m-hafnia, Rh interstitial defect (Rh_{i}), charge 0, spin 1/2, about C1 symmetry, nucleus: O with 3 Hf at 2.07 to 2.15 Å and 1 Rh at 2.30 Å, 2.3 Å from the atom with the most spin | HSE06 (remark: this charge is never the stable one) | p-orbital spin population in the atom's PAW sphere 0.053 electrons
alpha-aluminum oxide, substitutional C impurity at the Al site paired with a substitutional Ge impurity at the Al site (CAl–GeAl), charge -1, spin 1/2, about C3 symmetry, nucleus: O with 4 Al at 1.89 to 2.00 Å, 2.67 Å from the atom with the most spin, mean of 3 alike | HSE06 (remark: this charge is never the stable one) | p-orbital spin population in the atom's PAW sphere 0.028 electrons